First-principles data

With r2SCAN, we obtain for Zn$_{2}$Ni$_{4}$Mn$_{2}$C (space group I4/mmm) a V/N of 11.3 Å³ per atom. Calculations on Sc4IrGe8 (space group Pmm2) with r2SCAN yield a V/N of 18.3 Å³ per atom. Calculations on GaIn$_{2}$Rh$_{3}$ (space group Cmmm) with r2SCAN yield a V/N of 15.5 Å³ per atom. With r2SCAN, we obtain for Sr5Au2Ga (space group I4/mcm) a V/N of 34.0 Å³ per atom. Calculations on Ag$_{2}$SeBr$_{8}$ (space group P$\bar{1}$) with r²SCAN+rVV10 yield a V/N of 29.2 Å³ per atom. Calculations on Ga$_{2}$IrNi$_{3}$ (space group P2/m) with r2SCAN yield a V/N of 12.2 Å³ per atom. Calculations on Mg5MnRh6 (space group Cmmm) with r2SCAN yield a V/N of 14.5 Å³ per atom. Calculations on GaFe$_{2}$Ca (space group Pmma) with r2SCAN yield a V/N of 17.9 Å³ per atom.